First-principles data

crystal  case  functional  remark  result  lab value
P42/mnm GeO2(100) on I4/mmm Ba2ZrO4(001)  -  r²SCAN+rVV10 with HSE06 band edges  -  valence-band edge of the film above that of the substrate -2.86 eV; conduction-band edge of the film above that of the substrate -3.72 eV  -
P in place of N at the interface of Pt(001) on GaN(0001)  1.42×10¹⁴ per cm²  r²SCAN  carriers limit the shift; a lone dopant may differ; an idealized interface; this method failed its lab check on Si and Ge  electron barrier change due to interface doping, Φ$_{Bn}$(doped) − Φ$_{Bn}$(clean) -1.06 eV  -
Cu$_3$Se$_2$/Si(001) contact  -  r²SCAN with HSE06 band edges  this method failed its lab check  Schottky barrier height for electrons 0.70 eV; Schottky barrier height for holes 0.42 eV  -
I4/mmm BaO2(001) on I41/a CaMoO4(001)  -  r²SCAN+rVV10 with HSE06 band edges  -  valence-band edge of the film above that of the substrate 2.53 eV; conduction-band edge of the film above that of the substrate 1.57 eV  -
Zr$_2$Ni(110)/ThO$_2$(111) interface  -  r²SCAN+rVV10  -  minimum distance across the interface d$_{min}$ 2.16 angstrom; interface dipole (ID) 1.10 eV  -
Hf2Au on SiGe(110)  -  r²SCAN with HSE06 band edges  this method failed its lab check  Schottky barrier height for electrons 0.42 eV; Schottky barrier height for holes 0.61 eV  -
SnO(001)/BaWO$_4$(001) junction  -  r²SCAN+rVV10 with HSE06 band edges  -  valence-band edge of the film above that of the substrate 3.90 eV; conduction-band edge of the film above that of the substrate -2.08 eV  -
Ni$_3$N(0001)/Bi$_2$Se$_3$(0001) interface  -  r²SCAN+rVV10  this method failed a lab check: work of separation  ideal work of separation 1.82 J m-2  -
Rh$_2$P/GaN(0001) contact  -  r²SCAN with HSE06 band edges  this method failed its lab check  Schottky barrier height for electrons 0.41 eV; Schottky barrier height for holes 2.74 eV  -
monolayer SnSe$_2$ stacked on monolayer GeH  -  r²SCAN+rVV10 with HSE06 band edges  unreliable, as it has next to no gap  conduction-band edge of the top layer above that of the bottom layer -1.564 eV  -
monolayer GaTe on Fe(110)  -  r²SCAN+rVV10  -  unrelaxed separation energy per unit area 1.221 J m-2; interlayer distance 2.43 angstrom; contact work function 5.034 eV; VL shift on addition of the two-dimensional layer -0.854 eV  -
ThO$_2$(110) (fluorite structure) with a Rh(111) overlayer  -  r²SCAN+rVV10  -  interfacial distance 2.39 angstrom  -
LaInO$_3$(100) (orthorhombic perovskite structure) with a Co(0001) overlayer  -  r²SCAN+rVV10  -  interfacial distance 1.40 angstrom  -
interface of GaP with AlP, (001) orientation, at the in-plane lattice constant of AlP$_{0.9375}$Sb$_{0.0625}$  -  HSE06 + SOC  -  conduction-band edge of the second layer above that of the first layer -0.484 eV; valence-band edge of the first layer above that of the second layer 0.635 eV; calculated bandgap of the first layer 2.022 eV; calculated bandgap of the second layer 2.173 eV  the interface of AlP with GaP (zincblende): valence band offset 0.55 eV (GaP's edge is the higher)
MnS(100)/ScAlN$_2$(010) [wurtzite (10-10)] junction  -  r²SCAN+rVV10 with HSE06 band edges  -  valence-band edge of the film above that of the substrate 0.57 eV; conduction-band edge of the film above that of the substrate -0.83 eV  -
monolayer Bi2Te3 on AuIn2(111)  -  r²SCAN+rVV10  -  unrelaxed separation energy per unit area 0.475 J m-2; interlayer distance 2.723 angstrom; contact work function 4.202 eV; VL shift on addition of the two-dimensional layer 0.128 eV  -
Ti(0001)/4H-SiC(0001) contact with B substituted for Si at the interface  areal density 3.05 × 10¹⁴ cm⁻²  HSE06  a lone dopant may differ; an idealized interface; the same calculation in r2SCAN failed its lab check on Si and Ge  electron barrier change due to interface doping, Φ$_{Bn}$(doped) − Φ$_{Bn}$(clean) 0.03 eV  -
CaMg$_2$Sb$_2$(0001)/AlP(110) junction  -  r²SCAN+rVV10 with HSE06 band edges  -  valence-band edge of the film above that of the substrate 1.32 eV; conduction-band edge of the film above that of the substrate 0.23 eV  -
PbS(100)/SiB$_3$(010) interface  -  r²SCAN+rVV10  -  ideal work of separation 1.42 J m-2; minimum distance across the interface d$_{min}$ 1.94 angstrom; interface dipole (ID) -1.28 eV  -
Ge(110)/ZnGeAs$_2$(110) junction  -  r²SCAN+rVV10 with dielectric-dependent hybrid r²SCAN band edges  not checked against measurements  valence-band edge of the film above that of the substrate 0.48 eV; conduction-band edge of the film above that of the substrate 0.12 eV  -
Be/InAs(001) contact  -  r²SCAN  -  specific interface energy γ$_i$ 1.49 J m-2  -
TiSi(110)/AgCl(100) interface  -  r²SCAN+rVV10  this method failed a lab check: work of separation  ideal work of separation 1.42 J m-2  -
Ti$_5$Si$_3$(0001)/Si(111) interface with Pt substituted for Ti  areal density 1.95 × 10¹⁴ cm⁻²  HSE06  another sort of site lies lower; a lone dopant may differ; an idealized interface; the same calculation in r2SCAN failed its lab check  electron barrier change due to interface doping, Φ$_{Bn}$(doped) − Φ$_{Bn}$(clean) -0.05 eV  -
Ge→N substitution at the NiGe(010)/Ge(001) junction interface  areal density 1.55 × 10¹⁴ cm⁻²  r²SCAN  another sort of site lies lower; an idealized interface; this method failed its lab check  site energy when replacing nickel in the interior of NiGe, with the main interface site taken as zero 0.53 eV; site energy when replacing germanium in the interior of NiGe, with the main interface site taken as zero 1.85 eV  -
I41/amd Sn(101) on Fm-3m Rb2PtCl6(111)  -  r²SCAN+rVV10  -  minimum distance across the interface d$_{min}$ 3.00 angstrom; interface dipole (ID) -0.70 eV  -
Ta$_3$Sn/3C-SiC(110) contact  -  r²SCAN with HSE06 band edges  this method failed its lab check  Schottky barrier height for electrons 0.10 eV; Schottky barrier height for holes 2.12 eV  -
interface between Al$_{0.6}$Zr$_{0.4}$O$_{1.03}$N$_{0.44}$ and GaN  -  r²SCAN with hybrid band edges  a learned potential made the glass  valence-band edge of the semiconductor above that of the insulator 0.345 eV  -
ZnSnP$_2$(110)/cubic CdS(110) junction  -  HSE06  not checked against measurements  valence-band edge of the film above that of the substrate 1.03 eV; conduction-band edge of the film above that of the substrate 0.64 eV  -
CaCO$_3$(10−14) (calcite structure) with a Cu$_3$Au(111) overlayer  -  r²SCAN+rVV10  this method failed a lab check: a work of adhesion's change between two substrates  ideal work of separation 0.57 J m-2; work of adhesion (capped at twice the metal surface energy) 0.57 J m-2; contact angle 130 °  -
P-3m1 SnSe2(0001) on I4/mmm Bi2O2Se(101)  -  r²SCAN+rVV10  -  ideal work of separation 0.32 J m-2; minimum distance across the interface d$_{min}$ 3.30 angstrom; interface dipole (ID) 0.73 eV  -
As in place of Si at the interface of TiN(111) on Si(111)  1.95×10¹⁴ per cm²  HSE06  a lone dopant may differ; an idealized interface; the same calculation in r2SCAN failed its lab check  Schottky barrier height for electrons 0.61 eV; p-type Schottky barrier height 0.54 eV  -
Al-terminated V$_2$AlC(0001) (211 MAX structure) with a NiAl(110) overlayer  -  r²SCAN+rVV10  -  ideal work of separation 3.08 J m-2; work of adhesion (capped at twice the metal surface energy) 3.08 J m-2; contact angle 57 °; interfacial distance 2.16 angstrom  -